| Formula | Symmetry | Case | Theory | Remark | Result |
|---|---|---|---|---|---|
| (010)-oriented Al5 Co2 Ni2 Ru1 surface | No. 38 | thickness t = 6.0 Å | DFT (PBEsol) | - | workfunction 4.89 eV |
| Al2 Rh1 Ru1 | No. 225 | Ir substituting for Rh, on 1 of 8 sublattice sites | DFT (PBEsol) | doubtful | density of states within about 0.4 eV of the Fermi energy 0.420 states/eV per atom |
| Ge2 Si1 | No. 157 | neutral Ge vacancy defect (next to 4 Ge), cell size N_atoms = 36 | r2SCAN meta-GGA | - | mean radial displacement of the defect's first coordination shell (positive outward) -0.161 Å; largest displacement magnitude among host-lattice atoms 0.341 Å |
| Pt3 S2 Se6 V1 | No. 6 | 2D slab, 1L | HSE06+D3(BJ) | - | magnetization M 0.08 μB per atom |
| (101̄0)-oriented As2 La2 Rh1 surface | No. 194 | thickness t = 11.0 Å | r2SCAN meta-GGA | - | surface energy γ 1.26 J m⁻² |
| (112̄0)-oriented ordered Rb₂Se₀.₅Te₀.₅ surface | No. 166 | thickness t = 11.6 Å | N12-SX | - | ionization energy 3.66 eV |
| ζ′-Au₅Sn | - | Lu substituting for Au (next to 10 Au and 2 Sn), on 1 of 20 sublattice sites | r2SCAN meta-GGA | doubtful | substitutional energy -2.33 eV |
| (110)-oriented Au3 V1 surface | No. 129 | thickness t = 4.4 Å | DFT (PBEsol) | - | surface energy γ 1.33 J m⁻² |